DFT results

delta-AuSn (P63/mmc) (+1% uniaxial strain along [0001], other dimensions held) was studied in rev-vdW-DF2 (remark: without LO-TO splitting), where its highest phonon wavenumber at q = 0 (without LO–TO splitting) equals 144 cm⁻¹. Within HSE06+D3(BJ), monoclinic NaTaOCl4 (No. 5) (-1.6% biaxial strain parallel to (100)) is found to have a volume of 21.4 A^3/atom.